Crystal	Case	Theory	Remark	Result
melt-quenched amorphous Si0.7Ti0.21Al0.09O1.95	-	r2SCAN+rVV10	a learned potential made the glass	Cahill-Pohl minimum thermal conductivity at room temperature 1.0 W/(m K); glass-limit thermal conductivity from Cahill's formula for T ≫ ΘD 1.2 W/(m K); longitudinal speed of sound 5.63 km/s; transverse sound velocity 3.37 km/s
melt-quenched amorphous Ta0.56W0.25Ge0.19O2.53	-	r2SCAN+rVV10	a learned potential made the glass; this method failed its lab check; its conductivities tend to be low	thermal conductivity at 600 K from Allen-Feldman theory 0.678 W/(m K)
melt-quenched amorphous O-Hf (33.3 at.% Hf, balance O)	gold in an interstitial position (Au(i)), mean over sites, Fermi level at the valence band's top, against fcc Au	r²SCAN	the same calculation in HSE06 failed its lab check; a learned potential made the glass	formation energy E^f[X^q] at q = +3 -1.04 eV; formation energy E^f[X^q] at q = +2 -0.08 eV; formation energy E^f[X^q] at q = +1 0.43 eV; formation energy E^f[X^q] at q = 0 3.34 eV; formation energy E^f[X^q] at q = -1 5.49 eV
melt-quenched amorphous O-La (40 at.% La, balance O)	magnesium in an interstitial position (Mg(i)), mean over sites, Fermi level at the valence band's top, against hcp Mg	r²SCAN	the same calculation in HSE06 failed its lab check; a learned potential made the glass	formation energy E^f[X^q] at q = +2 -5.44 eV; formation energy E^f[X^q] at q = +1 -2.19 eV; formation energy E^f[X^q] at q = 0 1.34 eV